Calculated properties

Formula	Symmetry	Functional	Result
CH6N2OS	P21/c	r2SCAN+rVV10	electron occupation of the 2p subshell per nitrogen atom 4.1; centroid of the occupied N 2p PDOS (E_VBM = 0) -5.57 eV; electron occupation of the 3p subshell per sulfur atom 4.5; centroid of the occupied S 3p PDOS (E_VBM = 0) -1.05 eV
YAl	Cmcm	r²SCAN	Im ε_inter at ħω = 0.5 eV 47; Im ε_inter at ħω = 0.75 eV 42; Im ε_inter at ħω = 1 eV 39; Im ε_inter at ħω = 1.25 eV 32; Im ε_inter at ħω = 1.5 eV 31; Im ε_inter at ħω = 2 eV 19
InCl	Cmcm	r2SCAN+rVV10 shifted to the HSE06 gap	long-wavelength index of refraction 2.53; optical dielectric constant 6.40; n(589 nm) 2.86; optical anisotropy Δn in the long-wavelength limit 0.281; refractive-index anisotropy at 589 nm 0.522; photon energy hν at the 1 per micron onset of direct absorption 1.83 eV
Lu4Sc2C3S3	C2/c	r2SCAN with spin–orbit coupling	r2SCAN E_g w/ SOC 0.05 eV
La3Cu4Si4	Immm	r²SCAN	ħω_p (intraband, unscreened) 2.65 eV; minimum unscreened ħω_p over polarizations 2.15 eV; lowest plasmon frequency 14.25 eV; solar absorptance α_s (opaque) 50 %; T_vis of a 10 nm film 23 %; width of the photon-energy range with hyperbolic dispersion 0.00 eV
Hf2ZnC	R-3m	r²SCAN	plasma energy 4.11 eV; RMS Fermi velocity 4.85 ×10⁵ m/s; resistivity–mean free path product (ρλ) 15.3 ×10⁻¹⁶ Ω m²; min. plasma freq. 3.27 eV; maximum plasma frequency 4.47 eV; ρλ product along the best axis 13.0 ×10⁻¹⁶ Ω m²
Sc4Ir2PdZn	R-3m	r²SCAN	ħω_p (intraband, unscreened) 4.45 eV; minimum unscreened ħω_p over polarizations 4.13 eV; lowest plasmon frequency 13.36 eV; quasi-static Q_LSPR (−ε_1/ε_2) at 633 nm 0.24; solar absorptance α_s (opaque) 43 %; T_vis of a 10 nm film 41 %
BaZnPF	P4/nmm	r2SCAN shifted to the HSE06 gap	long-wavelength index of refraction 2.56; optical dielectric constant 6.55; n(589 nm) 2.79; optical anisotropy Δn in the long-wavelength limit 0.241; refractive-index anisotropy at 589 nm 0.369; photon energy hν at the 1 per micron onset of direct absorption 2.67 eV